DFT results

Cd on Ge's site in rutile GeO2 (P42/mnm) (charge 0, spin 1, about D2h symmetry, nucleus: Ge with 6 O at 1.84 to 1.91 Å, 3.48 Å from the atom with the most spin, mean of 4 alike) was studied in HSE06 (remark: the isotropic part lacks core polarization), where its isotropic ⁷³Ge hyperfine constant equals 3.29 MHz and its ⁷³Ge axial hyperfine parameter b (defined by A∥ = a + 2b) equals -0.16 MHz.